Calculated properties

According to r2SCAN meta-GGA, an O atom (neighbours Zn at 2.07 Å (which has 5 O), In at 2.09 Å (4 O), In at 2.12 Å (5 O), Zn at 2.13 Å (4 O); 2.48 Å from the defect) at an O vacancy holding one H (charge 0; as H on metal; the missing O was bonded to 2 In and 1 Zn; nearest metals In at 2.0 Å, In at 2.0 Å, Zn at 2.2 Å, Ga at 2.9 Å and Ga at 3.0 Å) in InGaZnO₄ in the amorphous state (remark: a learned potential made the glass; it may ionize in a larger cell; this form is never the stable one in HSE06) has a net s spin on the atom (in its PAW sphere) of 0.003 electrons and a net p spin on the atom (in its PAW sphere) of 0.052 electrons.